Calculated properties

isolated slab with 8 metal-atom layers built from bulk ferroelectric Pca21 HfO2 in the (101) orientation, polar axis c, with 1 × (O²⁻ added on the positive face and O²⁻ taken off on the negative face) per 36 Å² cell
functional: r2SCAN+rVV10
remark: not checked against measurements
relative change in interlayer spacing from the bulk value for cation layers 1 and 2 (layer 1 at the positive face of the polarisation): -8.9 %
relative change in interlayer spacing from the bulk value for cation layers 2 and 3 (layer 1 at the positive face of the polarisation): 0.4 %
relative change in interlayer spacing from the bulk value for cation layers 3 and 4 (layer 1 at the positive face of the polarisation): -2.9 %
relative change in interlayer spacing from the bulk value for cation layers 4 and 5 (layer 1 at the positive face of the polarisation): -0.5 %
relative change in interlayer spacing from the bulk value for cation layers 5 and 6 (layer 1 at the positive face of the polarisation): -1.4 %
relative change in interlayer spacing from the bulk value for cation layers 6 and 7 (layer 1 at the positive face of the polarisation): 1.4 %

substrate-free ZrO2 film 8 cation layers thick, cut parallel to the (110) plane of the monoclinic P21/c crystal, 39 Å² surface cell with 3 O chemisorbed on each side of the slab in a peroxide configuration
functional: r2SCAN+rVV10
remark: not checked against measurements
percent change in the distance between cation planes 1 and 2 with respect to the bulk (counting inward from each surface and averaging the two): -8.2 %
percent change in the distance between cation planes 2 and 3 with respect to the bulk (counting inward from each surface and averaging the two): 2.7 %
percent change in the distance between cation planes 3 and 4 with respect to the bulk (counting inward from each surface and averaging the two): -0.7 %
percent change in the distance between cation planes 4 and 5 with respect to the bulk (counting inward from each surface and averaging the two): 0.5 %